DFT results

- gaseous SiHF2, name: difluorosilyl radical: binary-encounter-Bethe (BEB) theory on Hartree-Fock orbitals with an ωB97M-V threshold peak electron-impact TICS 4.78 Å²
- gaseous In(NH3), name: ammineindium: binary-encounter-Bethe (BEB) theory on Hartree-Fock orbitals with an ωB97M-V threshold (remark: not checked against measurements) peak electron-impact TICS 8.97 Å², position of the maximum in the electron ionisation cross-section 56 eV
- gaseous AlMe3, name: trimethylaluminium (TMA): binary-encounter-Bethe (BEB) theory on Hartree-Fock orbitals with an ωB97M-V threshold (remark: not checked against measurements) peak electron-impact TICS 12.6 Å², position of the maximum in the electron ionisation cross-section 67 eV
- gaseous HfCl4(thf), name: tetrachloro(tetrahydrofuran)hafnium: binary-encounter-Bethe (BEB) theory on Hartree-Fock orbitals with an ωB97M-V threshold (remark: not checked against measurements; Hartree-Fock's electronic state may differ from DFT's) peak electron-impact TICS 26.2 Å², position of the maximum in the electron ionisation cross-section 76 eV
- gaseous Zr(MeCp)2(OMe), name: methoxobis(methylcyclopentadienyl)zirconium: binary-encounter-Bethe (BEB) theory on Hartree-Fock orbitals with an ωB97M-V threshold (remark: not checked against measurements; Hartree-Fock's electronic state may differ from DFT's) peak electron-impact TICS 36.0 Å², position of the maximum in the electron ionisation cross-section 74 eV
- gaseous WOCl4(C2H4), name: tetrachloro(ethylene)oxotungsten: binary-encounter-Bethe (BEB) theory on Hartree-Fock orbitals with an ωB97M-V threshold (remark: not checked against measurements; Hartree-Fock's electronic state may differ from DFT's) peak electron-impact TICS 21.2 Å², position of the maximum in the electron ionisation cross-section 77 eV
- gaseous BMe(NMe3), name: methyl(trimethylamine)boron: binary-encounter-Bethe (BEB) theory on Hartree-Fock orbitals with an ωB97M-V threshold (remark: not checked against measurements) peak electron-impact TICS 16.5 Å², position of the maximum in the electron ionisation cross-section 70 eV
- gaseous SnCl2(NCMe), name: (acetonitrile)dichlorotin: binary-encounter-Bethe (BEB) theory on Hartree-Fock orbitals with an ωB97M-V threshold (remark: not checked against measurements) peak electron-impact TICS 15.9 Å², position of the maximum in the electron ionisation cross-section 69 eV
- gaseous SiBr3I, name: tribromoiodosilane: binary-encounter-Bethe (BEB) theory on Hartree-Fock orbitals with an ωB97M-V threshold (remark: not checked against measurements) peak electron-impact TICS 19.1 Å², position of the maximum in the electron ionisation cross-section 60 eV
- gaseous InH2Br, name: bromodihydridoindium: binary-encounter-Bethe (BEB) theory on Hartree-Fock orbitals with an ωB97M-V threshold (remark: not checked against measurements) peak electron-impact TICS 8.92 Å², position of the maximum in the electron ionisation cross-section 65 eV
- gaseous CrCl, name: chromium monochloride: binary-encounter-Bethe (BEB) theory on Hartree-Fock orbitals with an ωB97M-V threshold (remark: not checked against measurements; Hartree-Fock's electronic state may differ from DFT's) peak electron-impact TICS 7.10 Å², position of the maximum in the electron ionisation cross-section 66 eV
- gaseous Cu(allyl)2, name: bis(allyl)copper: binary-encounter-Bethe (BEB) theory on Hartree-Fock orbitals with an ωB97M-V threshold (remark: not checked against measurements; its ionization threshold is unsure; Hartree-Fock's electronic state may differ from DFT's) peak electron-impact TICS 17.3 Å², position of the maximum in the electron ionisation cross-section 78 eV
- gaseous Y(OH)2, name: dihydroxoyttrium: binary-encounter-Bethe (BEB) theory on Hartree-Fock orbitals with an ωB97M-V threshold (remark: not checked against measurements; Hartree-Fock's electronic state may differ from DFT's) peak electron-impact TICS 8.53 Å², position of the maximum in the electron ionisation cross-section 72 eV
- gaseous In(SiH3)3, name: tris(silyl)indium: binary-encounter-Bethe (BEB) theory on Hartree-Fock orbitals with an ωB97M-V threshold (remark: not checked against measurements) peak electron-impact TICS 17.8 Å², position of the maximum in the electron ionisation cross-section 60 eV
- gaseous RuBr(CO)4, name: bromotetracarbonylruthenium: binary-encounter-Bethe (BEB) theory on Hartree-Fock orbitals with an ωB97M-V threshold (remark: not checked against measurements; Hartree-Fock's electronic state may differ from DFT's) peak electron-impact TICS 18.2 Å², position of the maximum in the electron ionisation cross-section 86 eV
- gaseous InCl2(OH2), name: aquadichloroindium: binary-encounter-Bethe (BEB) theory on Hartree-Fock orbitals with an ωB97M-V threshold (remark: not checked against measurements) peak electron-impact TICS 12.2 Å², position of the maximum in the electron ionisation cross-section 75 eV